| formula | space group | system | method | calculated E_gap [eV] |
|---|---|---|---|---|
| AlCl4SeTa | No. 5 | in the unit cell of TaGaSeCl4 | PBEsol | 0.38 |
| Al3CoTa2 | No. 166 | - | HSE06 | 0.00 |